First-principles data

r²SCAN predicts that AgGa5S8 (space group P-42m) has a shear modulus of 23 GPa and a Young's modulus of 59 GPa.
r2SCANh gives SrNb6O16 (space group Cm) a calculated band gap of 3.49 eV.